Calculated properties

Nb6FeSn2 intermetallic (space group P-62m, hexagonal)
functional: PET-OMat-S (machine-learned potential)
E_f: -0.08 eV/atom

Fe2PtMn3Ni2 intermetallic (space group R3m, rhombohedral)
functional: PET-OMat-S (machine-learned potential)
E_f: 0.04 eV/atom

VPd intermetallic (space group P4/mmm, tetragonal)
functional: vdW-DF-cx
remark: doubtful: it includes the strain energy of another functional's geometry
E_f: -0.20 eV/atom

silver aluminium selenide (AgAlSe2) (space group Pna21, orthorhombic)
functional: MACE-MPA-0 (machine-learned potential)
E_f: -0.63 eV/atom

zirconium titanium antimonide Zr3TiSb4 (space group P3m1, trigonal)
functional: LDA+SOC
remark: doubtful: it includes the strain energy of another functional's geometry
E_f: -0.65 eV/atom

magnesium lead sulfide Mg3Pb4S7 (space group R-3m, rhombohedral)
functional: PET-MAD-S 1.6 (machine-learned potential)
E_f: -1.07 eV/atom

FeCaRbCsH6 (space group P3m1, trigonal)
functional: PBEsol
E_f: -0.28 eV/atom

iridium nickel germanide IrNi7Ge4 (space group P-3m1, trigonal)
functional: HSE06
E_f: -0.30 eV/atom

sodium lutetium telluride NaLuTe2 (space group R-3m, rhombohedral)
functional: rSCAN
remark: doubtful: it includes the strain energy of another functional's geometry
E_f: -1.49 eV/atom

cobalt zirconium silicide Co6ZrSi4 (space group P-6m2, hexagonal)
functional: BEEF-vdW
remark: doubtful: it includes the strain energy of another functional's geometry
E_f: -0.60 eV/atom

In2HgTe2 (space group P21/m)
functional: r2SCAN
remark: doubtful: this method may have relaxed the cell to another structure than the given one
E_f: -0.27 eV/atom

ScIn2Al2N5 (space group R3m), R3m order with 10% unlike pairs
functional: r2SCAN
E_f: -0.97 eV/atom